First-principles data

We ran scalar-relativistic PBE0 on a neutral Sn atom interacting with a neutral Bi atom in vacuum (b = 0 trajectory on the lowest electronic state found, as a function of relative translational energy) (remark: not checked against measurements; lacks spin-orbit coupling, which matters here) and found that its distance of closest approach (at 1 eV) is 2.099 Å, its distance of closest approach (at 3 eV) is 2.003 Å, its distance of closest approach (at 10 eV) is 1.812 Å, its distance of closest approach (at 30 eV) is 1.577 Å and its distance of closest approach (at 100 eV) is 1.294 Å. When an isolated pair of neutral Na and Hg atoms (lowest electronic state found, head-on collision, by centre-of-mass energy) is calculated with scalar-relativistic PBE0 (remark: not checked against measurements), the distance of closest approach (at 1 eV) is 2.268 Å, the distance of closest approach (at 3 eV) is 1.966 Å, the distance of closest approach (at 10 eV) is 1.620 Å, the distance of closest approach (at 30 eV) is 1.326 Å, the distance of closest approach (at 100 eV) is 1.032 Å and the distance of closest approach (at 300 eV) is 0.779 Å.